Computed values

CCSD(T)//ωB97X-D3(BJ) gives the gas-phase dissociative ionization e⁻ + Co(MeCp) → Co + MeCp⁺ + 2 e⁻ (remark: not checked against measurements; a ground state's spin is unsure) a thermochemical threshold Eth(0 K) of 11.41 eV.
ωB97M-V//ωB97X-D3(BJ) gives the gas-phase dissociative ionization e⁻ + Hdmae → CH2NMe2⁺ + CH2OH + 2 e⁻ (parent molecule: 2-dimethylaminoethanol) a thermochemical threshold Eth(0 K) of 8.85 eV.
ωB97M-V//ωB97X-D3(BJ) predicts that the gas-phase dissociative electron attachment e⁻ + SiH3(OiPr) → SiH2(OiPr)⁻ + H (remark: not checked against measurements) has a thermochemical threshold Eth(0 K) of 2.55 eV.
r²SCAN-D4//ωB97X-D3(BJ) gives the gas-phase dissociative ionization e⁻ + SnCl3(OMe) → SnCl3⁺ + OCH3 + 2 e⁻ (remark: not checked against measurements) a thermochemical threshold Eth(0 K) of 11.56 eV.
r²SCAN-D4//ωB97X-D3(BJ) predicts that the gas-phase ion-pair formation e⁻ + Ti(iPr)Cl3 → TiCl3⁻ + iPr⁺ + e⁻ (remark: not checked against measurements) has a thermochemical threshold Eth(0 K) of 7.63 eV.
ωB97M-V//ωB97X-D3(BJ) predicts that the SiH₃⁺ + AsH₂ + 2e⁻ fragmentation channel of gas-phase AsH₂(SiH₃) under electron impact (remark: not checked against measurements) has a thermochemical threshold Eth(0 K) of 10.74 eV.
ωB97M-V//ωB97X-D3(BJ) gives the gas-phase dissociative electron attachment e⁻ + MoCp(CO)2(NO) → MoCp(CO)(NO)⁻ + CO (remark: not checked against measurements) a thermochemical threshold Eth(0 K) of 0.51 eV.
B2GP-PLYP-D3(BJ)//ωB97X-D3(BJ) gives the gas-phase ion-pair formation e⁻ + Zr(CF3)(OMe)3 → Zr(CF3)(OMe)2⁺ (rearranged) + OCH3⁻ + e⁻ (remark: not checked against measurements) a thermochemical threshold Eth(0 K) of 8.55 eV.
r²SCAN-D4//ωB97X-D3(BJ) predicts that the gas-phase ion-pair formation e⁻ + CoCp(CNMe) → Co(CNMe)⁺ + Cp⁻ + e⁻ (CNMe: methyl isocyanide) (remark: not checked against measurements) has a thermochemical threshold Eth(0 K) of 8.19 eV.
B2GP-PLYP-D3(BJ)//ωB97X-D3(BJ) predicts that the gas-phase dissociative ionization e⁻ + GeMeF3 → GeF3 + CH3⁺ + 2 e⁻ (remark: not checked against measurements) has a thermochemical threshold Eth(0 K) of 13.43 eV.
ωB97M-V//ωB97X-D3(BJ) gives gas-phase dissociative attachment (e + VCl₃(SH) → SH⁻ + VCl₃) (remark: not checked against measurements; unsure, as CCSD(T) disagrees) a thermochemical threshold Eth(0 K) of -0.24 eV.
PBE0-D3(BJ)//ωB97X-D3(BJ) gives the NFBr + Br⁻ channel of DEA to gaseous NFBr₂ (remark: not checked against measurements) a thermochemical threshold Eth(0 K) of -2.21 eV.
r²SCAN-D4//ωB97X-D3(BJ) gives the gas-phase dissociative electron attachment e⁻ + YH(OMe)2 → YH(OMe)⁻ + OCH3 (remark: not checked against measurements) a thermochemical threshold Eth(0 K) of 3.95 eV.
B2GP-PLYP-D3(BJ)//ωB97X-D3(BJ) predicts that the gas-phase dissociative electron attachment e⁻ + MoCl3(OEt) → MoCl3⁻ + OEt (remark: not checked against measurements; a structure keeps a stray imaginary mode) has a thermochemical threshold Eth(0 K) of 1.09 eV.
ωB97M-V//ωB97X-D3(BJ) gives the gas-phase ion-pair formation e⁻ + AlF(NH2)2 → AlF(NH2)⁺ + NH2⁻ + e⁻ (remark: not checked against measurements) a thermochemical threshold Eth(0 K) of 11.48 eV.
r²SCAN-D4//ωB97X-D3(BJ) predicts that the gas-phase dissociative ionization e⁻ + Ru(MeCp)H → Ru(MeCp)⁺ + H + 2 e⁻ (remark: not checked against measurements) has a thermochemical threshold Eth(0 K) of 8.83 eV.
B2GP-PLYP-D3(BJ)//ωB97X-D3(BJ) predicts that the SbF + H⁻ channel of DEA to gaseous SbHF (remark: not checked against measurements) has a thermochemical threshold Eth(0 K) of 1.96 eV.
B2GP-PLYP-D3(BJ)//ωB97X-D3(BJ) gives the gas-phase ion-pair formation e⁻ + HNEtMe → C2H5⁻ + NHMe⁺ (rearranged) + e⁻ (parent molecule: ethylmethylamine) (remark: not checked against measurements) a thermochemical threshold Eth(0 K) of 9.65 eV.
PBE0-D3(BJ)//ωB97X-D3(BJ) gives the gas-phase dissociative ionization e⁻ + CoF(CO)2 → CoF(CO)⁺ + CO + 2 e⁻ (remark: not checked against measurements) a thermochemical threshold Eth(0 K) of 9.78 eV.
CCSD(T)//ωB97X-D3(BJ) gives electron-impact ion-pair formation from gas-phase RhH(CO)₂ giving Rh(CO)₂⁺ and H⁻ (remark: not checked against measurements; a ground state's spin is unsure) a thermochemical threshold Eth(0 K) of 10.05 eV.
PBE0-D3(BJ)//ωB97X-D3(BJ) predicts that the WSF₃ + F⁻ channel of DEA to gaseous WSF₄ (remark: not checked against measurements) has a thermochemical threshold Eth(0 K) of 2.08 eV.
B2GP-PLYP-D3(BJ)//ωB97X-D3(BJ) gives N⁺ fragment ion production via e⁻ + HC₃N → CHCC + N⁺ + 2e⁻ in the gas phase (parent molecule: cyanoacetylene) (remark: this method's mean absolute error is over its lab check's limit) a thermochemical threshold Eth(0 K) of 22.97 eV.
CCSD(T)//ωB97X-D3(BJ) predicts that the VOBr + O⁻ channel of DEA to gaseous VO₂Br (remark: not checked against measurements; some of this molecule's thresholds have a large triples correction) has a thermochemical threshold Eth(0 K) of 4.39 eV.
ωB97M-V//ωB97X-D3(BJ) predicts that the gas-phase dissociative electron attachment e⁻ + nPr → CH3CH2CH⁻ + H (parent molecule: propyl radical) (remark: not checked against measurements) has a thermochemical threshold Eth(0 K) of 4.07 eV.
B2GP-PLYP-D3(BJ)//ωB97X-D3(BJ) gives the CF₃⁺ + ZnH + 2e⁻ fragmentation channel of gas-phase ZnH(CF₃) under electron impact (remark: not checked against measurements) a thermochemical threshold Eth(0 K) of 12.16 eV.
ωB97M-V//ωB97X-D3(BJ) gives dissociative ionization of gaseous CF₂=CH to CF₂C⁺ + H + 2e⁻ by electron impact (parent molecule: 2,2-difluorovinyl radical) (remark: not checked against measurements) a thermochemical threshold Eth(0 K) of 14.98 eV.
PBE0-D3(BJ)//ωB97X-D3(BJ) predicts that the gas-phase dissociative ionization e⁻ + GeH2MeCl → GeH2Me + Cl⁺ + 2 e⁻ (remark: not checked against measurements) has a thermochemical threshold Eth(0 K) of 17.18 eV.
CCSD(T)//ωB97X-D3(BJ) gives the gas-phase dissociative ionization e⁻ + HfCl2(OMe) → HfCl(OMe) + Cl⁺ + 2 e⁻ (remark: not checked against measurements; the spin-orbit correction may lower a closed shell slightly too much) a thermochemical threshold Eth(0 K) of 17.88 eV.
r²SCAN-D4//ωB97X-D3(BJ) gives the gas-phase dissociative ionization e⁻ + GeMe(NH2) → GeMe⁺ + NH2 + 2 e⁻ (remark: not checked against measurements) a thermochemical threshold Eth(0 K) of 10.77 eV.
r²SCAN-D4//ωB97X-D3(BJ) gives the gas-phase ion-pair formation e⁻ + P(O)H → PO⁺ + H⁻ + e⁻ (remark: not checked against measurements) a thermochemical threshold Eth(0 K) of 10.62 eV.
PBE0-D3(BJ)//ωB97X-D3(BJ) predicts that electron-impact cracking of CH₂Br₂ gas to CHBr₂⁺ + H + 2e⁻ has a thermochemical threshold Eth(0 K) of 12.07 eV.
B2GP-PLYP-D3(BJ)//ωB97X-D3(BJ) predicts that the electron-induced heterolysis C(OH)₂ → C(OH)⁺ + OH⁻ in the gas phase (remark: not checked against measurements) has a thermochemical threshold Eth(0 K) of 10.85 eV.